Calculated properties

rVV10 gives PbBi2Po4 [R-3m] a stiffness matrix element C44 of 29.89 GPa and a Hill-averaged Poisson ratio of 0.276.
PET-OMat-S+D3(BJ) (machine-learned potential) gives MgBi2Te4 [R-3m] a stiffness matrix element C44 of 30.86 GPa and a Hill-averaged Poisson ratio of 0.278.
HSE06 gives SrAcO<sub>2</sub>I [I4mm] a stiffness matrix element C44 of 4.08 GPa, a Hill-averaged Poisson ratio of 0.307, a speed of sound (longitudinal, polycrystalline) of 2.946 km s⁻¹, a transverse acoustic velocity v<sub>T</sub> in polycrystalline form of 1.554 km s⁻¹ and a Debye temperature (elastic) of 174.6 K.
PET-OMat-S (machine-learned potential) predicts that Ti<sub>6</sub>Sn<sub>2</sub>Pt [P-62m] has a stiffness matrix element C44 of 65.67 GPa, a highest zone-center phonon frequency of the computed cell of 278.5 cm⁻¹, a Hill-averaged Poisson ratio of 0.323, a speed of sound (longitudinal, polycrystalline) of 5.003 km s⁻¹, a transverse acoustic velocity v<sub>T</sub> in polycrystalline form of 2.558 km s⁻¹ and a Debye temperature (elastic) of 323.6 K.
MACE-MPA-0 (machine-learned potential) gives Ir<sub>2</sub>CoPt [R3m] a stiffness matrix element C44 of 118.5 GPa, a Hill-averaged Poisson ratio of 0.294, a speed of sound (longitudinal, polycrystalline) of 5.149 km s⁻¹, a transverse acoustic velocity v<sub>T</sub> in polycrystalline form of 2.779 km s⁻¹ and a Debye temperature (elastic) of 382.4 K.
PET-OMAD-S (machine-learned potential) predicts that PtAg5 [P-62m] has a stiffness matrix element C44 of 39.40 GPa, a Hill-averaged Poisson ratio of 0.352, a speed of sound (longitudinal, polycrystalline) of 3.886 km s⁻¹, a transverse acoustic velocity v<sub>T</sub> in polycrystalline form of 1.858 km s⁻¹ and a Debye temperature (elastic) of 245.4 K.
SevenNet-l3i5 (machine-learned potential) predicts that Fe<sub>3</sub>Co<sub>2</sub>Ni<sub>5</sub> [P3m1] has a stiffness matrix element C44 of 69.70 GPa and a Hill-averaged Poisson ratio of 0.325.
PET-MAD-S 1.6 (machine-learned potential) gives Na<sub>3</sub>WO<sub>3</sub>F<sub>3</sub> [R3] a stiffness matrix element C44 of 29.33 GPa, a Hill-averaged Poisson ratio of 0.271, a speed of sound (longitudinal, polycrystalline) of 4.432 km s⁻¹, a transverse acoustic velocity v<sub>T</sub> in polycrystalline form of 2.483 km s⁻¹ and a Debye temperature (elastic) of 348.5 K.
PET-OMat-S (machine-learned potential) predicts that LaPt<sub>2</sub>Ni<sub>3</sub> [P6/mmm] has a stiffness matrix element C44 of 64.36 GPa, a Hill-averaged Poisson ratio of 0.314, a speed of sound (longitudinal, polycrystalline) of 4.374 km s⁻¹, a transverse acoustic velocity v<sub>T</sub> in polycrystalline form of 2.277 km s⁻¹ and a Debye temperature (elastic) of 298.6 K.
PET-MAD-S 1.6 (machine-learned potential) gives La<sub>4</sub>AgZn<sub>2</sub>Al [R-3m] a stiffness matrix element C44 of 12.22 GPa, a Hill-averaged Poisson ratio of 0.368, a speed of sound (longitudinal, polycrystalline) of 3.247 km s⁻¹, a transverse acoustic velocity v<sub>T</sub> in polycrystalline form of 1.485 km s⁻¹ and a Debye temperature (elastic) of 166.0 K.
r2SCAN predicts that ZrCo<sub>2</sub>Al [Pm-3m] has a stiffness matrix element C44 of 80.60 GPa, a maximum local spin moment of 0.980 μB, a Hill-averaged Poisson ratio of 0.276, a speed of sound (longitudinal, polycrystalline) of 6.063 km s⁻¹, a transverse acoustic velocity v<sub>T</sub> in polycrystalline form of 3.373 km s⁻¹ and a Debye temperature (elastic) of 464.0 K.
MACE-MPA-0 (machine-learned potential) gives Pd<sub>8</sub>Al [I4/mmm] a stiffness matrix element C44 of 78.48 GPa, a Hill-averaged Poisson ratio of 0.363, a speed of sound (longitudinal, polycrystalline) of 4.471 km s⁻¹, a transverse acoustic velocity v<sub>T</sub> in polycrystalline form of 2.071 km s⁻¹ and a Debye temperature (elastic) of 280.3 K.
GFN1-xTB (tight binding) predicts that 2H-Si<sub>0.5</sub>Ge<sub>0.5</sub> has a stiffness matrix element C44 of 29.96 GPa, a Hill-averaged Poisson ratio of 0.284, a speed of sound (longitudinal, polycrystalline) of 5.920 km s⁻¹, a transverse acoustic velocity v<sub>T</sub> in polycrystalline form of 3.252 km s⁻¹ and a Debye temperature (elastic) of 378.6 K.
MACE-MPA-0 (machine-learned potential) gives Rh<sub>2</sub>Ni [P-3m1] a stiffness matrix element C44 of 112.1 GPa, a Hill-averaged Poisson ratio of 0.290, a speed of sound (longitudinal, polycrystalline) of 6.125 km s⁻¹, a transverse acoustic velocity v<sub>T</sub> in polycrystalline form of 3.333 km s⁻¹ and a Debye temperature (elastic) of 467.6 K.
MACE-MPA-0 (machine-learned potential) predicts that Fe<sub>4</sub>CoPt<sub>2</sub>Ni [P4mm] has a stiffness matrix element C44 of 111.1 GPa, a Hill-averaged Poisson ratio of 0.325, a speed of sound (longitudinal, polycrystalline) of 5.035 km s⁻¹, a transverse acoustic velocity v<sub>T</sub> in polycrystalline form of 2.562 km s⁻¹ and a Debye temperature (elastic) of 364.3 K.
MACE-MPA-0 (machine-learned potential) gives CrFePd2Pt4 [P4/mmm] a stiffness matrix element C44 of 117.7 GPa, a highest zone-center phonon frequency of the computed cell of 203.8 cm⁻¹, a mixing energy relative to CrFePt<sub>6</sub> and CrFePd<sub>6</sub> in the P4/mmm structure of -16.19 meV atom⁻¹, a Hill-averaged Poisson ratio of 0.312, a speed of sound (longitudinal, polycrystalline) of 4.710 km s⁻¹ and a transverse acoustic velocity v<sub>T</sub> in polycrystalline form of 2.460 km s⁻¹.